DFT results

RhAl (CsCl prototype), Σ3 (111)[1-10] symmetric tilt grain boundary, Mn on Al site, substitutional at the most compressed Al site, one solute per 0.61 nm² by DFT (r2SCAN) (remark: not checked against measurements) => segregation energy from a substitutional site in bulk RhAl (negative if bound) 0.03 eV
Si substituting for Al at the coincidence interface of RhAl(110) with O-terminated α-quartz SiO2(0001), one solute atom per 1.25 nm², matched at 10:6 surface cells, rotated by 0°, SiO2 strained by 0.9% and -1.1% by RPBE (remark: not checked against measurements; an idealized interface, with no sites tried inside the SiO2; the partner has distorted) => segregation energy from a substitutional site in bulk RhAl (negative if bound) (most stable site) -0.75 eV